Simulation summary

r²SCAN run on amorphous InGaZnO4 (cooled at 3 K/ps), O atom (neighbours Ga at 1.86 Å (which has 4 O), Ga at 1.89 Å (4 O), In at 2.17 Å (4 O); 2.4 Å from the defect) at an O vacancy (charge 0; the missing O was bonded to 2 In and 1 Ga; nearest metals In at 1.4 Å, In at 2.3 Å, Ga at 2.4 Å, In at 3.1 Å and Zn at 3.2 Å) (remark: not checked against measurements; a learned potential made the glass; with the core hole its sign may differ) finished: initial-state O 1s binding-energy shift (relative to its element's mean in the defect-free film) = 0.44 eV, initial-state O 1s binding-energy shift (relative to the same atom without the defect) = 0.38 eV